formula & case & method & remark & result \\
\hline
gaseous Ga(C5Me5)Me & name: methyl(pentamethylcyclopentadienyl)gallium & G0W0@ωB97X-D3(BJ)//ωB97X-D3(BJ) & not checked against measurements & binding energy of the occupied level numbered 1 from the HOMO, degenerate sets counted once 6.0 eV; binding energy of the occupied level numbered 2 from the HOMO, degenerate sets counted once 7.6 eV; binding energy of the occupied level numbered 3 from the HOMO, degenerate sets counted once 7.9 eV; binding energy of the occupied level numbered 4 from the HOMO, degenerate sets counted once 8.1 eV; binding energy of the occupied level numbered 5 from the HOMO, degenerate sets counted once 10.0 eV; binding energy of the occupied level numbered 6 from the HOMO, degenerate sets counted once 10.8 eV \\
gaseous Rh(CO)3(NO) & name: tricarbonyl(nitrosyl)rhodium & G0W0@ωB97X-D3(BJ)//ωB97X-D3(BJ) & not checked against measurements & binding energy of the occupied level numbered 1 from the HOMO, degenerate sets counted once 8.7 eV; binding energy of the occupied level numbered 2 from the HOMO, degenerate sets counted once 9.2 eV; binding energy of the occupied level numbered 3 from the HOMO, degenerate sets counted once 10.6 eV; binding energy of the occupied level numbered 4 from the HOMO, degenerate sets counted once 15.7 eV; binding energy of the occupied level numbered 5 from the HOMO, degenerate sets counted once 16.3 eV; binding energy of the occupied level numbered 6 from the HOMO, degenerate sets counted once 16.8 eV \\
gaseous CaS & name: calcium monosulfide & G0W0@ωB97X-D3(BJ)//ωB97X-D3(BJ) & - & binding energy of the occupied level numbered 1 from the HOMO, degenerate sets counted once 6.6 eV \\
gaseous Sb(NH2)3 & name: triamidoantimony & G0W0@ωB97X-D3(BJ)//ωB97X-D3(BJ) & - & binding energy of the occupied level numbered 1 from the HOMO, degenerate sets counted once 8.9 eV \\
gaseous HfH2F2 & name: difluorodihydridohafnium & G0W0@ωB97X-D3(BJ)//ωB97X-D3(BJ) & not checked against measurements & binding energy of the occupied level numbered 1 from the HOMO, degenerate sets counted once 11.4 eV; binding energy of the occupied level numbered 2 from the HOMO, degenerate sets counted once 12.2 eV; binding energy of the occupied level numbered 3 from the HOMO, degenerate sets counted once 15.5 eV; binding energy of the occupied level numbered 4 from the HOMO, degenerate sets counted once 15.8 eV; binding energy of the occupied level numbered 5 from the HOMO, degenerate sets counted once 16.4 eV; binding energy of the occupied level numbered 6 from the HOMO, degenerate sets counted once 36.2 eV \\
gaseous CoCp(CO)2 & name: dicarbonyl(cyclopentadienyl)cobalt & G0W0@ωB97X-D3(BJ)//ωB97X-D3(BJ) & not checked against measurements & binding energy of the occupied level numbered 1 from the HOMO, degenerate sets counted once 7.4 eV; binding energy of the occupied level numbered 2 from the HOMO, degenerate sets counted once 7.7 eV; binding energy of the occupied level numbered 3 from the HOMO, degenerate sets counted once 8.3 eV; binding energy of the occupied level numbered 4 from the HOMO, degenerate sets counted once 9.5 eV; binding energy of the occupied level numbered 5 from the HOMO, degenerate sets counted once 9.8 eV; binding energy of the occupied level numbered 6 from the HOMO, degenerate sets counted once 9.8 eV \\
gaseous PhSH & name: benzenethiol & G0W0@ωB97X-D3(BJ)//ωB97X-D3(BJ) & - & binding energy of the occupied level numbered 1 from the HOMO, degenerate sets counted once 8.4 eV; binding energy of the occupied level numbered 2 from the HOMO, degenerate sets counted once 9.4 eV; binding energy of the occupied level numbered 3 from the HOMO, degenerate sets counted once 10.8 eV; binding energy of the occupied level numbered 4 from the HOMO, degenerate sets counted once 12.0 eV; binding energy of the occupied level numbered 5 from the HOMO, degenerate sets counted once 12.5 eV; binding energy of the occupied level numbered 6 from the HOMO, degenerate sets counted once 13.0 eV \\
gaseous Mg(tBu)Cl & name: (tert-butyl)chloromagnesium & G0W0@ωB97X-D3(BJ)//ωB97X-D3(BJ) & - & binding energy of the occupied level numbered 1 from the HOMO, degenerate sets counted once 8.6 eV \\
gaseous WCl2Br2 & name: dibromodichlorotungsten & G0W0@ωB97X-D3(BJ)//ωB97X-D3(BJ) & not checked against measurements & binding energy of the occupied level numbered 1 from the HOMO, degenerate sets counted once 8.3 eV; binding energy of the occupied level numbered 2 from the HOMO, degenerate sets counted once 10.9 eV; binding energy of the occupied level numbered 3 from the HOMO, degenerate sets counted once 11.3 eV; binding energy of the occupied level numbered 4 from the HOMO, degenerate sets counted once 11.6 eV; binding energy of the occupied level numbered 5 from the HOMO, degenerate sets counted once 12.0 eV; binding energy of the occupied level numbered 6 from the HOMO, degenerate sets counted once 12.3 eV \\
gaseous SiHCl2I & name: dichloroiodosilane & G0W0@ωB97X-D3(BJ)//ωB97X-D3(BJ) & - & binding energy of the occupied level numbered 1 from the HOMO, degenerate sets counted once 10.4 eV; binding energy of the occupied level numbered 2 from the HOMO, degenerate sets counted once 11.7 eV; binding energy of the occupied level numbered 3 from the HOMO, degenerate sets counted once 12.3 eV; binding energy of the occupied level numbered 4 from the HOMO, degenerate sets counted once 12.7 eV; binding energy of the occupied level numbered 5 from the HOMO, degenerate sets counted once 13.9 eV; binding energy of the occupied level numbered 6 from the HOMO, degenerate sets counted once 14.7 eV \\
gaseous MeCHO & name: acetaldehyde & G0W0@ωB97X-D3(BJ)//ωB97X-D3(BJ) & - & binding energy of the occupied level numbered 1 from the HOMO, degenerate sets counted once 10.4 eV; binding energy of the occupied level numbered 2 from the HOMO, degenerate sets counted once 13.5 eV; binding energy of the occupied level numbered 3 from the HOMO, degenerate sets counted once 14.6 eV; binding energy of the occupied level numbered 4 from the HOMO, degenerate sets counted once 15.6 eV; binding energy of the occupied level numbered 5 from the HOMO, degenerate sets counted once 15.8 eV; binding energy of the occupied level numbered 6 from the HOMO, degenerate sets counted once 16.8 eV \\
gaseous Y(OH)(OEt)2 & name: diethoxo(hydroxo)yttrium & G0W0@ωB97X-D3(BJ)//ωB97X-D3(BJ) & not checked against measurements & binding energy of the occupied level numbered 1 from the HOMO, degenerate sets counted once 9.7 eV; binding energy of the occupied level numbered 2 from the HOMO, degenerate sets counted once 10.0 eV; binding energy of the occupied level numbered 3 from the HOMO, degenerate sets counted once 10.9 eV; binding energy of the occupied level numbered 4 from the HOMO, degenerate sets counted once 13.0 eV; binding energy of the occupied level numbered 5 from the HOMO, degenerate sets counted once 13.7 eV; binding energy of the occupied level numbered 6 from the HOMO, degenerate sets counted once 15.0 eV \\
gaseous Zn(Me-amd)2 & name: bis(N,N'-dimethylacetamidinato)zinc & G0W0@ωB97X-D3(BJ)//ωB97X-D3(BJ) & - & binding energy of the occupied level numbered 1 from the HOMO, degenerate sets counted once 7.5 eV \\
gaseous WClBr3 & name: tribromochlorotungsten & G0W0@ωB97X-D3(BJ)//ωB97X-D3(BJ) & not checked against measurements & binding energy of the occupied level numbered 1 from the HOMO, degenerate sets counted once 8.2 eV; binding energy of the occupied level numbered 2 from the HOMO, degenerate sets counted once 10.8 eV; binding energy of the occupied level numbered 3 from the HOMO, degenerate sets counted once 11.0 eV; binding energy of the occupied level numbered 4 from the HOMO, degenerate sets counted once 11.3 eV; binding energy of the occupied level numbered 5 from the HOMO, degenerate sets counted once 11.9 eV; binding energy of the occupied level numbered 6 from the HOMO, degenerate sets counted once 12.3 eV \\
gaseous Mo(allyl) & name: (allyl)molybdenum & G0W0@ωB97X-D3(BJ)//ωB97X-D3(BJ) & not checked against measurements & binding energy of the occupied level numbered 1 from the HOMO, degenerate sets counted once 6.3 eV; binding energy of the occupied level numbered 2 from the HOMO, degenerate sets counted once 7.0 eV; binding energy of the occupied level numbered 3 from the HOMO, degenerate sets counted once 7.1 eV; binding energy of the occupied level numbered 4 from the HOMO, degenerate sets counted once 7.3 eV; binding energy of the occupied level numbered 5 from the HOMO, degenerate sets counted once 7.5 eV; binding energy of the occupied level numbered 6 from the HOMO, degenerate sets counted once 8.5 eV \\
gaseous CH2CN & name: cyanomethyl radical & G0W0@ωB97X-D3(BJ)//ωB97X-D3(BJ) & not checked against measurements & binding energy of the occupied level numbered 1 from the HOMO, degenerate sets counted once 10.4 eV; binding energy of the occupied level numbered 2 from the HOMO, degenerate sets counted once 12.8 eV; binding energy of the occupied level numbered 3 from the HOMO, degenerate sets counted once 13.1 eV; binding energy of the occupied level numbered 4 from the HOMO, degenerate sets counted once 13.5 eV; binding energy of the occupied level numbered 5 from the HOMO, degenerate sets counted once 13.9 eV; binding energy of the occupied level numbered 6 from the HOMO, degenerate sets counted once 14.2 eV \\
gaseous Si(NMe2)4 & name: tetrakis(dimethylamino)silane & G0W0@ωB97X-D3(BJ)//ωB97X-D3(BJ) & - & binding energy of the occupied level numbered 1 from the HOMO, degenerate sets counted once 8.0 eV; binding energy of the occupied level numbered 2 from the HOMO, degenerate sets counted once 8.4 eV; binding energy of the occupied level numbered 3 from the HOMO, degenerate sets counted once 8.7 eV; binding energy of the occupied level numbered 4 from the HOMO, degenerate sets counted once 12.1 eV; binding energy of the occupied level numbered 5 from the HOMO, degenerate sets counted once 12.8 eV; binding energy of the occupied level numbered 6 from the HOMO, degenerate sets counted once 13.6 eV \\
gaseous MnH(CO) & name: carbonylhydridomanganese & G0W0@ωB97X-D3(BJ)//ωB97X-D3(BJ) & not checked against measurements & binding energy of the occupied level numbered 1 from the HOMO, degenerate sets counted once 7.0 eV; binding energy of the occupied level numbered 2 from the HOMO, degenerate sets counted once 9.7 eV; binding energy of the occupied level numbered 3 from the HOMO, degenerate sets counted once 10.1 eV; binding energy of the occupied level numbered 4 from the HOMO, degenerate sets counted once 10.8 eV; binding energy of the occupied level numbered 5 from the HOMO, degenerate sets counted once 11.0 eV; binding energy of the occupied level numbered 6 from the HOMO, degenerate sets counted once 11.6 eV \\
gaseous MgEt(OH) & name: ethyl(hydroxo)magnesium & G0W0@ωB97X-D3(BJ)//ωB97X-D3(BJ) & - & binding energy of the occupied level numbered 1 from the HOMO, degenerate sets counted once 9.1 eV \\
gaseous BCl3(NHMe2) & name: trichloro(dimethylamine)boron & G0W0@ωB97X-D3(BJ)//ωB97X-D3(BJ) & - & binding energy of the occupied level numbered 1 from the HOMO, degenerate sets counted once 10.5 eV; binding energy of the occupied level numbered 2 from the HOMO, degenerate sets counted once 10.9 eV; binding energy of the occupied level numbered 3 from the HOMO, degenerate sets counted once 11.5 eV; binding energy of the occupied level numbered 4 from the HOMO, degenerate sets counted once 11.6 eV; binding energy of the occupied level numbered 5 from the HOMO, degenerate sets counted once 13.7 eV; binding energy of the occupied level numbered 6 from the HOMO, degenerate sets counted once 14.0 eV \\
gaseous Cu(NHMe) & name: (methylamido)copper & G0W0@ωB97X-D3(BJ)//ωB97X-D3(BJ) & not checked against measurements & binding energy of the occupied level numbered 1 from the HOMO, degenerate sets counted once 7.6 eV; binding energy of the occupied level numbered 2 from the HOMO, degenerate sets counted once 9.0 eV; binding energy of the occupied level numbered 3 from the HOMO, degenerate sets counted once 10.2 eV; binding energy of the occupied level numbered 4 from the HOMO, degenerate sets counted once 10.5 eV; binding energy of the occupied level numbered 5 from the HOMO, degenerate sets counted once 11.5 eV; binding energy of the occupied level numbered 6 from the HOMO, degenerate sets counted once 13.3 eV \\
gaseous Ru(O2CH) & name: (formato)ruthenium & G0W0@ωB97X-D3(BJ)//ωB97X-D3(BJ) & not checked against measurements & binding energy of the occupied level numbered 1 from the HOMO, degenerate sets counted once 8.0 eV; binding energy of the occupied level numbered 2 from the HOMO, degenerate sets counted once 8.5 eV; binding energy of the occupied level numbered 3 from the HOMO, degenerate sets counted once 9.5 eV; binding energy of the occupied level numbered 4 from the HOMO, degenerate sets counted once 9.9 eV; binding energy of the occupied level numbered 5 from the HOMO, degenerate sets counted once 10.6 eV; binding energy of the occupied level numbered 6 from the HOMO, degenerate sets counted once 11.1 eV \\
gaseous OsO2Cl & name: chlorodioxoosmium & G0W0@ωB97X-D3(BJ)//ωB97X-D3(BJ) & not checked against measurements & binding energy of the occupied level numbered 1 from the HOMO, degenerate sets counted once 10.1 eV; binding energy of the occupied level numbered 2 from the HOMO, degenerate sets counted once 10.3 eV; binding energy of the occupied level numbered 3 from the HOMO, degenerate sets counted once 10.7 eV; binding energy of the occupied level numbered 4 from the HOMO, degenerate sets counted once 12.8 eV; binding energy of the occupied level numbered 5 from the HOMO, degenerate sets counted once 12.8 eV; binding energy of the occupied level numbered 6 from the HOMO, degenerate sets counted once 13.1 eV \\
gaseous GeHMeCl2 & name: dichloro(methyl)germane & G0W0@ωB97X-D3(BJ)//ωB97X-D3(BJ) & - & binding energy of the occupied level numbered 1 from the HOMO, degenerate sets counted once 11.3 eV; binding energy of the occupied level numbered 2 from the HOMO, degenerate sets counted once 11.6 eV; binding energy of the occupied level numbered 3 from the HOMO, degenerate sets counted once 12.0 eV; binding energy of the occupied level numbered 4 from the HOMO, degenerate sets counted once 13.4 eV; binding energy of the occupied level numbered 5 from the HOMO, degenerate sets counted once 13.6 eV; binding energy of the occupied level numbered 6 from the HOMO, degenerate sets counted once 15.3 eV \\